First-principles data

At the r²SCAN level, MgCd4ZnS6 (P3m1) (+1.2% biaxial strain in the (10-10) plane) shows a volume per atom of 24.2 A^3/atom.
At the PBE+D3 level, LiNbO3-type ZnGeO<sub>3</sub> (under biaxial strain of +2% in the (0001) plane) shows a volume per atom of 10.2 A^3/atom.